Task: estimate the r2SCAN result for NaGaO2 in #62.
Answer: ε_elec from r2SCAN 3.00

Q: What does r2SCAN give for Cd2AlTaO6 in #146?
A: The ε_elec from r2SCAN is 4.27.

Task: estimate the r2SCAN result for Mg15Te4Se11 in #156.
Answer: ε_elec from r2SCAN 4.49

Q: What does r2SCAN give for NaLi5Ga7AlSb2Te12 in #1?
A: The ε_elec from r2SCAN is 7.44.